First-principles data

According to r2SCAN meta-GGA, IrNiAg2Al6 (Amm2) has a density of 7.116 g/cm^3, a nearest-neighbor distance averaged over all atoms of 2.594 Å, a cell parameter a of 4.555 Å, a lattice constant b of 4.572 Å, a c-axis length of 14.09 Å and a mean Ir-site bond distance (CN = 14) of 2.858 Å.

At the r²SCAN+rVV10 level, CBr2S4 (Pna2_1) shows a density of 3.027 g/cm^3, a nearest-neighbor distance averaged over all atoms of 1.981 Å, a cell parameter a of 20.57 Å, a lattice constant b of 4.021 Å, a c-axis length of 7.959 Å and a mean radius of the first coordination shell around the sulfur site of 1.866 Å.

According to r2SCAN meta-GGA, ordered CaCd0.5Zn0.5Se2 (I-42m) has a density of 3.936 g/cm^3, a nearest-neighbor distance averaged over all atoms of 2.597 Å, a cell parameter a of 6.177 Å, a c-axis length of 12.69 Å and a mean Ca-site bond distance (CN = 4) of 2.817 Å.

According to r2SCAN meta-GGA, Pt3AgGa2 (P4/mmm) has a density of 15.13 g/cm^3, a nearest-neighbor distance averaged over all atoms of 2.659 Å, a cell parameter a of 2.871 Å, a c-axis length of 11.08 Å and a mean Ga-site bond distance (CN = 12) of 2.732 Å.

At the GGA-PBEsol level, BaIn2 (P6/mmm) shows a density of 6.303 g/cm^3, a nearest-neighbor distance averaged over all atoms of 3.183 Å, a cell parameter a of 5.116 Å and a mean Ba-site bond distance (CN = 14) of 3.732 Å.

At the r2SCAN meta-GGA level, LuRuZn4 (F-43m) shows a density of 9.985 g/cm^3, a nearest-neighbor distance averaged over all atoms of 2.636 Å, a cell parameter a of 7.098 Å and a mean Lu-site bond distance (CN = 16) of 2.978 Å.

At the r2SCAN meta-GGA level, NaSr2Fe2N3 (Cc) shows a density of 4.468 g/cm^3, a nearest-neighbor distance averaged over all atoms of 2.108 Å, a cell parameter a of 6.503 Å, a lattice constant b of 11.44 Å, a c-axis length of 7.033 Å and a lattice angle β of the conventional cell of 90.48 degrees.

At the HSE06 hybrid DFT level, LiGeBiSe3 (Cm) shows a density of 5.976 g/cm^3, a nearest-neighbor distance averaged over all atoms of 2.682 Å, a cell parameter a of 14.34 Å, a lattice constant b of 8.142 Å, a c-axis length of 10.01 Å and a lattice angle β of the conventional cell of 90.35 degrees.

At the r2SCAN meta-GGA level, Zr2ScRu3 (Immm) shows a density of 8.449 g/cm^3, a nearest-neighbor distance averaged over all atoms of 2.651 Å, a cell parameter a of 3.223 Å, a lattice constant b of 4.523 Å, a c-axis length of 14.31 Å and a mean radius of the first coordination shell around the ruthenium site of 2.926 Å.

At the r2SCAN meta-GGA level, VAu (P4/mmm) shows a density of 13.53 g/cm^3 and a longest Au bond length in the first coordination shell of 2.813 Å.

According to HSE06+D3, AuSbS2 (Pnma) has a density of 6.913 g/cm^3, a nearest-neighbor distance averaged over all atoms of 2.421 Å, a cell parameter a of 6.319 Å, a lattice constant b of 3.815 Å, a c-axis length of 15.26 Å and a mean Au-site bond distance (CN = 4) of 2.517 Å.

According to HSE06 hybrid DFT, Rb2KCu3P2 (R-3m) has a density of 3.726 g/cm^3, a nearest-neighbor distance averaged over all atoms of 2.724 Å, a cell parameter a of 5.956 Å, a c-axis length of 20.13 Å and a mean P-site bond distance (CN = 3) of 2.250 Å.